Simulation summary

spin-polarised G0W0@r2SCAN gives TiAgF6 [P-1, no. 2] (start: r²SCAN) an E(lowest empty d) − E_CBM (G0W0, r2SCAN starting point) of 0.00 eV.

spin-polarised G0W0@r2SCAN gives Fe4MnZnO8 [F-43m, no. 216] (start: r²SCAN) an E(lowest empty d) − E_CBM (G0W0, r2SCAN starting point) of 0.00 eV.

spin-polarised G0W0@r2SCAN gives Mo2MgO4 [Fd-3m, no. 227] (start: r²SCAN) an E(lowest empty d) − E_CBM (G0W0, r2SCAN starting point) of 0.00 eV.